Simulation summary

Compound & Space group & Method & Calculated least direct gap by G0W0 with spin-orbit coupling [eV] & Calculated excess of the least direct gap over the band gap by G0W0 with spin-orbit coupling [eV] \\
\hline
Sr$_{2}$AlVO$_{6}$ & #225 & G0W0 from r2SCAN (with r2SCAN's spin-orbit coupling added) & 2.80 & 0.10 \\